| Formula | Symmetry | Case | Functional | Surface energy [J/m²] |
|---|---|---|---|---|
| Ba2La3Si3O12F | P63/m | (0001) surface, ending in half a plane of Ba over 3 O, La3Si3O6F, 3 O, 2 Ba and 3 O | r2SCAN meta-GGA | 0.64 |
| LaIrGe3 | #107 | (100) surface, terminated by LaIrGe3 over LaIrGe3 | r2SCAN meta-GGA | 1.05 |